{"formula": "trigonal Sc3Mg2Tc", "sg": "P-3m1, No. 164", "case": "spin-orbit: if heavy", "xc": "r2SCAN", "lowest principal value of ρ_e-ph at 300 K from r2SCAN with any correction for spin-orbit interaction [μΩ·cm]": 41.18, "maximum-to-minimum directional resistivity ratio from r2SCAN with any spin-orbit coupling correction": 1.29, "phonon-limited resistivity at 77 K from the Ziman formula (r2SCAN, including any spin-orbit correction) [μΩ·cm]": 7.54, "(1/ρ)(dρ/dT) of the phonon-limited resistivity at 300 K in r2SCAN with any SOC correction [% per K]": 0.361, "Drude relaxation time at 300 K (r2SCAN, with any spin-orbit correction) [fs]": 12.7, "Drude plasma energy at the r2SCAN level, with any correction for the spin-orbit interaction [eV]": 2.94}
{"formula": "hexagonal Ti4AlC3", "sg": "P63/mmc, No. 194", "xc": "r2SCAN", "lowest principal value of ρ_e-ph at 300 K from r2SCAN with any correction for spin-orbit interaction [μΩ·cm]": 12.34}
{"formula": "orthorhombic NbNiSi", "sg": "Pnma, No. 62", "xc": "r2SCAN", "lowest principal value of ρ_e-ph at 300 K from r2SCAN with any correction for spin-orbit interaction [μΩ·cm]": 54.84}
{"formula": "SrNi3Ga2", "sg": "Cmmm", "case": "spin-orbit: if heavy", "xc": "r2SCAN", "lowest principal value of ρ_e-ph at 300 K from r2SCAN with any correction for spin-orbit interaction [μΩ·cm]": 17.72, "maximum-to-minimum directional resistivity ratio from r2SCAN with any spin-orbit coupling correction": 1.47, "phonon-limited resistivity at 77 K from the Ziman formula (r2SCAN, including any spin-orbit correction) [μΩ·cm]": 3.88, "(1/ρ)(dρ/dT) of the phonon-limited resistivity at 300 K in r2SCAN with any SOC correction [% per K]": 0.355, "Drude relaxation time at 300 K (r2SCAN, with any spin-orbit correction) [fs]": 9.3, "Drude plasma energy at the r2SCAN level, with any correction for the spin-orbit interaction [eV]": 4.85}
{"formula": "Ti2Rh6H", "sg": "Fm-3m", "xc": "r2SCAN", "lowest principal value of ρ_e-ph at 300 K from r2SCAN with any correction for spin-orbit interaction [μΩ·cm]": 10.31}
{"formula": "hexagonal Sc3InN2", "sg": "P63/mmc, No. 194", "xc": "r2SCAN", "lowest principal value of ρ_e-ph at 300 K from r2SCAN with any correction for spin-orbit interaction [μΩ·cm]": 12.05}
{"formula": "monoclinic Y4CN", "sg": "C2/m, No. 12", "case": "spin-orbit: if heavy", "xc": "r2SCAN", "lowest principal value of ρ_e-ph at 300 K from r2SCAN with any correction for spin-orbit interaction [μΩ·cm]": 31.45, "maximum-to-minimum directional resistivity ratio from r2SCAN with any spin-orbit coupling correction": 4.26, "phonon-limited resistivity at 77 K from the Ziman formula (r2SCAN, including any spin-orbit correction) [μΩ·cm]": 4.94, "phonon-limited (1/ρ)(dρ/dT) at T = 300 K [% per K]": 0.399, "Drude relaxation time at 300 K (r2SCAN, with any spin-orbit correction) [fs]": 14.9, "Drude plasma energy at the r2SCAN level, with any correction for the spin-orbit interaction [eV]": 2.78}
{"formula": "Nb3Se2", "sg": "I4/mmm", "xc": "r2SCAN", "lowest principal value of ρ_e-ph at 300 K from r2SCAN with any correction for spin-orbit interaction [μΩ·cm]": 18.79}